Calculated properties

Within r2SCAN, AgCo4Ti3 [C2/m, No. 12] is found to have an average volume per atom of 12.8 Å3/atom.